DFT results

zinc-blende gallium monophosphide in F-43m, No. 216, Hf_Ga, charge 0, spin 1/2, about D2 symmetry, nucleus: P with 4 Ga at 2.35 to 2.36 Å, 5.97 Å from the atom with the most spin, mean of 4 alike by HSE06 hybrid DFT (remark: the isotropic part lacks core polarization) => isotropic ³¹P hyperfine coupling a 6.78 MHz, axial ³¹P hyperfine coupling b (A∥ = a + 2b) 0.64 MHz